Calculated properties

* transition state of the gas-phase oxidative addition Rh(C2H4)Cp + H2O → RhH(C2H4)Cp(OH), on the singlet potential energy surface: ωB97X-D3(BJ) absolute frequency of the imaginary mode 1074 1/cm, net Hirshfeld charge on the first reactant moiety 0.19 e
* sodium zinc antimonide (NaZnSb) in P4/nmm, r2SCAN-relaxed structure: r2SCAN + Boltzmann transport with a constant relaxation time (remark: this method missed its lab check on Hall coefficients for a constant mean free path; it has a gap, or nearly one, in some functional, so may be no metal; so anisotropic that a polycrystal's value can lie far from the mean) low-field Hall coefficient R0 for H ∥ a at T = 295 K 154 ×10⁻¹⁰ m³/C, low-field ordinary Hall coefficient RH at 295 K for B ∥ c -145 ×10⁻¹⁰ m³/C, orientation-averaged normal Hall coefficient at 295 K (low field, negative for n-type conduction) 54.5 ×10⁻¹⁰ m³/C
* third intermediate in the aqueous cleavage of the Si-N bond of Si(NH2)3-NHSiH3 (a cluster model of silicon nitride) by acid hydrolysis with H3O⁺, 3 further explicit waters, etchant at 1 mol/L, associative path; at this point: adduct: ωB97M-V/SMD//B3LYP-D4 WBI of the Si–N bond to the leaving group 0.68, intrinsic atomic orbital (IAO) charge on the Si center 1.72 e, leaving N atom charge (IAO) -1.19 e
* surface reaction RuH2(PF3)4_ads + H_ads → RuH(PF3)4_ads + H2_ads on Al-terminated RuAl(100): rev-vdW-DF2 length of the breaking Ru-H bond in the transition state 1.73 Å, transition-state H–H distance for the bond being formed 1.40 Å, ν_imag of the transition state (magnitude, slab frozen) 47 1/cm, Bader charge on the adsorbate in the transition state (net) -1.09 e, zero-point vibrational energy correction to the forward reaction barrier -0.05 eV
* NH2/OH/NH-terminated amorphous Si2N2O (1.7, 3.4 and 3.4 groups/nm², respectively), band of the symmetric N-H stretch of NH2 bonded to Si (2 modes per cell), lateral cell size 1.2 nm²: PBEsol (remark: not checked against measurements; one small patch, and a learned potential made the glass; rough, from few k-points) per-cell infrared absorption intensity summed over x and y in the surface plane 140 km/mol
* process NiHBr(g) + e⁻ → NiBr(g) + H⁺(g) + 2e⁻: CCSD(T)//ωB97X-D3(BJ) (remark: not checked against measurements) thermodynamic threshold (T = 0 K) 15.91 eV
* reactant complex of the gas-phase reaction Mo(MeCp)(CO)2(NO) + SiH(NH2)3 → MoH(CO)2(NO) + Si(NH2)3(cyclo[C(CH3)CHCHCHCH]), singlet; second reactant: a molecular model of a hydride on nitride; surface modeled: silicon nitride: r2SCAN-D4//ωB97X-D3(BJ) (remark: not checked against measurements) 298 K enthalpy referenced to the isolated reactants -17.9 kJ/mol
* clean Si(001)-2×1, reaction B2H6(g) → BH3* + BH3* (dissociative adsorption; the two halves go to opposite ends of two neighbouring dimers) at whichever two nearby dimer atoms give the lowest path (bare Si and bare Si), 2.36 nm² cell: transition-state theory on RPBE//r2SCAN+rVV10 (remark: r2SCAN+rVV10 missed its lab check on barriers) log10 of the reaction rate per free site in s⁻¹ from the gas at 1 Torr and 400 °C -1.6, log10 of the reaction rate per free site in s⁻¹ from the gas at 1 Torr and 600 °C -0.7, log10 of the reaction rate per free site in s⁻¹ from the gas at 1 Torr and 800 °C 0.0, log10 of the reaction rate per free site in s⁻¹ from the gas at 1 Torr and 1000 °C 0.4, common logarithm of the rate constant in s⁻¹ for going from an intermediate over the barrier at 400 °C 8.1, common logarithm of the rate constant in s⁻¹ for going from an intermediate over the barrier at 600 °C 9.3
* polar orthorhombic (Pca21) HfO2 with Lu on 12.5% of the cation sites and compensating vacancies on 3.12% of the O sites, cell relaxed to zero stress, single Hf28Lu4O62 SQS, lowest-energy polarization inversion path found with no imposed uniformity, 32 f.u.: r2SCAN+rVV10 (remark: not checked against measurements) ferroelectric switching energy barrier 33.6 meV per formula unit
* Al(C2H5)* → Al* + C2H5* on the Al/Co-terminated CoAl(110) surface: r2SCAN+rVV10//rev-vdW-DF2 (remark: the same calculation in rev-vdW-DF2 missed its lab check; the slab's lower magnetic state isn't used) activation energy from the adsorbed reactant 1.35 eV
* a-InGaZnO (In:Ga:Zn = 1:3:6), Zn atom (neighbours O at 1.94, 1.97 and 2.04 Å; H at 1.69 Å; nearest metal Zn at 2.92 Å; 1.69 Å from the defect) at interstitial H (charge -1; as H on metal; nearest metals Zn at 1.7 Å, Zn at 1.7 Å, Ga at 2.6 Å, Zn at 2.7 Å and Ga at 3.0 Å): r2SCAN ΔSCF (remark: not checked against measurements; a learned potential made the glass; usually not the lowest form at this charge; without the cell's charged background, about 0.2 eV higher per unit of positive charge) Zn 2p binding energy relative to the average for zinc in the defect-free film -0.06 eV
* wurtzite gallium nitride in P6_3mc, substitutional Si impurity at the N site, total magnetization (μB): 2 for q = +1, 1 for q = 0: r2SCAN (remark: one charge is never the lowest (negative U); the same atoms are lower as another defect; the carrier changes its orbital on the way; from an extrapolated curve; such barriers missed their lab check, and real ones can be far lower) classical e⁻ capture barrier (CCD curve crossing, q_initial = +1) 0.66 eV, classical barrier to hole trapping by the defect in charge state 0, from configuration-coordinate curves 0.04 eV
* Si3N4, recoiling N atom, β-Si3N4 structure, off the threefold axes, bonded to 3 Si, 182-atom cell at 0 K, kicked along [-0.5 1 -0.5 -0.02], 62° from pointing at a bonded neighbour, on a line that passes 0.0 Å from the N atom 4.8 Å ahead, one trajectory after a recoil of 29.7 eV: r2SCAN molecular dynamics PKA displacement at t = 2.78 fs 0.55 Å, PKA displacement at t = 3.91 fs 0.76 Å, PKA displacement at t = 5.08 fs 0.97 Å, PKA displacement at t = 8.23 fs 1.48 Å, PKA displacement at t = 11.88 fs 1.98 Å, PKA displacement at t = 17.47 fs 2.22 Å
* bare Cu(111), reaction HfCp(NMe2)3 → C11H22HfN3* + H* (by C-H scission; HfCp(NMe2)3 = (cyclopentadienyl)tris(dimethylamido)hafnium) at a full inhibitor layer of HCOOH (bound by HCOOH → CHO2* + ½ H2; 6.7 per nm²), less one molecule per cell,, 1.48 nm² cell, gas at 10 Pa: transition-state theory on rev-vdW-DF2//r2SCAN+rVV10 (remark: not checked against measurements; with estimated vibrations) activation energy for reaction out of the adsorbed state from the Arrhenius equation at 250 °C 0.32 eV, common logarithm of the forward reaction rate coefficient (per second, from the adsorbed state) at 250 °C 10.0, log10 of the backward rate constant (s⁻¹) at 250 °C 8.0, lg of the reactive collision probability at the surface at 250 °C -1.3
* adsorbate-free Ru (0001) facet, C atom (bonded to 3 H and C; one of 3 alike) of intact adsorbed NEt3, adsorbed at a surface density of 0.99 × 10¹⁴ per cm²: r2SCAN ΔSCF on r2SCAN+rVV10 geometries (remark: not checked against measurements) initial-state part of the C 1s shift (relative to C bonded to 3 H and C in gaseous NEt3, after adding the adsorbate-free surface's work function) 1.97 eV
* hydrogen interstitial (H_i) in amorphous In-Zn oxide with In:Zn = 1:3, 153-atom model no. 5, EF = E_CBM, chemical potential from ½H2: HSE06 (relaxed in HSE06) (remark: a learned potential made the glass; the activation energy is too high, to judge by measurements; the highest saddle's energy is only estimated) combined formation (lowest) and long-range migration energy, E_f + Eb, in the +1 charge state 0.17 eV